Simulation summary

1. BF3 adsorbed on bare α-quartz SiO2(0001) with siloxane-bridge termination, non-dissociative adsorption, θ = 0.70 nm⁻²: r²SCAN+rVV10 shortest adsorbate-surface B(ads)···O(surf) contact (non-bonded) 2.49 Å, largest B-F bond length change, adsorbed minus free molecule 0.005 Å